Simulation summary

Calculations on Bi5SbAs6 in Cm with DFT-PBE yield a mean distance from the Bi site to its 5 nearest neighbours of 3.191 Å.